First-principles data

## CrOCl, neutral Cl vacancy in a sheet, 24-atom cell
PBEsol results
net spin magnetization integrated over the cell: 25 μ_B
highest spin moment of any atom: 2.981 μ_B

## rhombohedral ZnS (space group R3m), Sb dopant on a S site (site 1 of 3), site fraction 1/12
PBEsol+D3 results
remark: doubtful: the moment doesn't fit the electron count, so bands are partly filled on this k-mesh
net spin magnetization integrated over the cell: 0.555 μ_B
highest spin moment of any atom: 0.264 μ_B

## trigonal WSSe (space group P3m1), Sb dopant on a Se site (site 2 of 4), site fraction 1/12
PBEsol results
remark: doubtful: the moment doesn't fit the electron count, so bands are partly filled on this k-mesh
net spin magnetization integrated over the cell: 0.870 μ_B
highest spin moment of any atom: 0.242 μ_B

## 3C-SiC (space group F-43m), Sb substituting for Si, 1 in 27
PBEsol results
remark: doubtful
net spin magnetization integrated over the cell: 0.121 μ_B
highest spin moment of any atom: 0.002 μ_B

## MgO (space group Fm-3m), N substituting for O, 1 in 27
PBE results
net spin magnetization integrated over the cell: 0.999 μ_B
highest spin moment of any atom: 0.443 μ_B

## monoclinic ScIn2AlGa2N6 (space group Cm), C dopant on a N site (next to 3 In and 1 Sc), site fraction 1/18
r2SCAN results
net spin magnetization integrated over the cell: 1 μ_B
highest spin moment of any atom: 0.364 μ_B

## tetragonal AlAs (space group I-4m2), Ge dopant on an As site, -1% biaxial strain in the (001) plane, 1/27 doping
PBE+D3(BJ) results
remark: doubtful
net spin magnetization integrated over the cell: 0.004 μ_B
highest spin moment of any atom: 0.001 μ_B

## monoclinic ordered Ga0.5Al0.5N (space group Cm), neutral interstitial Al, supercell of 36 atoms
LDA results
net spin magnetization integrated over the cell: 0.997 μ_B
highest spin moment of any atom: 0.443 μ_B

## rhombohedral Cd3ZnSSe3 (space group R3m), neutral Zn vacancy, supercell of 32 atoms
vdW-DF-cx results
remark: doubtful: the moment doesn't fit the electron count, so bands are partly filled on this k-mesh
net spin magnetization integrated over the cell: 0.615 μ_B
highest spin moment of any atom: 0.096 μ_B

## normal spinel Mg2SnO4, vanadium dopant on a Sn site, site fraction 1/4
PBEsol results
remark: doubtful: the moment doesn't fit the electron count, so bands are partly filled on this k-mesh
net spin magnetization integrated over the cell: 0.707 μ_B
highest spin moment of any atom: 0.650 μ_B

## Ga10AlInP10As2 (space group P1), neutral As interstitial, 24-atom cell
PBEsol results
remark: doubtful
net spin magnetization integrated over the cell: 0.315 μ_B
highest spin moment of any atom: 0.041 μ_B

## tetragonal InPS4 (space group I-4), neutral In-on-P antisite defect, supercell of 30 atoms
PBEsol results
remark: doubtful
net spin magnetization integrated over the cell: 1.925 μ_B
highest spin moment of any atom: 0.177 μ_B